{"compound": "Y2Rh2Au", "space_group": "P4/mbm", "method": "r2SCAN", "Drude plasma frequency [eV]": 3.57, "rms band velocity at the Fermi level [×10⁵ m/s]": 4.25, "interconnect figure of merit ρλ [×10⁻¹⁶ Ω m²]": 17.4, "lowest free-carrier plasma energy [eV]": 3.38, "ħω_p (max) [eV]": 3.93, "resistivity scaling figure of merit ρλ for the best axis [×10⁻¹⁶ Ω m²]": 15.7}
{"compound": "In5Te", "space_group": "Cm", "method": "r2SCAN", "Drude plasma frequency [eV]": 5.13, "rms band velocity at the Fermi level [×10⁵ m/s]": 8.53, "interconnect figure of merit ρλ [×10⁻¹⁶ Ω m²]": 17.2, "lowest free-carrier plasma energy [eV]": 4.07, "ħω_p (max) [eV]": 5.60, "resistivity scaling figure of merit ρλ for the best axis [×10⁻¹⁶ Ω m²]": 14.3}
{"compound": "CuAuZn4", "space_group": "C2/m", "method": "r2SCAN", "Drude plasma frequency [eV]": 8.09, "rms band velocity at the Fermi level [×10⁵ m/s]": 11.5, "interconnect figure of merit ρλ [×10⁻¹⁶ Ω m²]": 9.05, "lowest free-carrier plasma energy [eV]": 7.65, "ħω_p (max) [eV]": 8.45, "resistivity scaling figure of merit ρλ for the best axis [×10⁻¹⁶ Ω m²]": 8.54}
{"compound": "MgPd3Ga2", "space_group": "P4/mmm", "method": "r2SCAN", "Drude plasma frequency [eV]": 6.80, "rms band velocity at the Fermi level [×10⁵ m/s]": 8.80, "interconnect figure of merit ρλ [×10⁻¹⁶ Ω m²]": 9.70, "lowest free-carrier plasma energy [eV]": 6.12, "ħω_p (max) [eV]": 7.12, "resistivity scaling figure of merit ρλ for the best axis [×10⁻¹⁶ Ω m²]": 8.50}
{"compound": "Nb2Ga3", "space_group": "Fdd2", "method": "r2SCAN", "Drude plasma frequency [eV]": 3.54, "rms band velocity at the Fermi level [×10⁵ m/s]": 4.09, "interconnect figure of merit ρλ [×10⁻¹⁶ Ω m²]": 16.5, "lowest free-carrier plasma energy [eV]": 3.43, "ħω_p (max) [eV]": 3.72, "resistivity scaling figure of merit ρλ for the best axis [×10⁻¹⁶ Ω m²]": 15.2}
{"compound": "ZrNb5", "space_group": "Cmmm", "method": "r2SCAN", "Drude plasma frequency [eV]": 6.30, "rms band velocity at the Fermi level [×10⁵ m/s]": 4.32, "interconnect figure of merit ρλ [×10⁻¹⁶ Ω m²]": 5.78, "lowest free-carrier plasma energy [eV]": 5.21, "ħω_p (max) [eV]": 6.84, "resistivity scaling figure of merit ρλ for the best axis [×10⁻¹⁶ Ω m²]": 4.88}
{"compound": "TiMo3As4", "space_group": "Pm", "method": "r2SCAN", "Drude plasma frequency [eV]": 2.62, "rms band velocity at the Fermi level [×10⁵ m/s]": 2.62, "interconnect figure of merit ρλ [×10⁻¹⁶ Ω m²]": 20.5, "lowest free-carrier plasma energy [eV]": 2.18, "ħω_p (max) [eV]": 3.08, "resistivity scaling figure of merit ρλ for the best axis [×10⁻¹⁶ Ω m²]": 16.3}
{"compound": "ScTa4C4", "space_group": "I4/m", "method": "r2SCAN", "Drude plasma frequency [eV]": 4.09, "rms band velocity at the Fermi level [×10⁵ m/s]": 6.81, "interconnect figure of merit ρλ [×10⁻¹⁶ Ω m²]": 20.8, "lowest free-carrier plasma energy [eV]": 3.07, "ħω_p (max) [eV]": 5.59, "resistivity scaling figure of merit ρλ for the best axis [×10⁻¹⁶ Ω m²]": 11.9}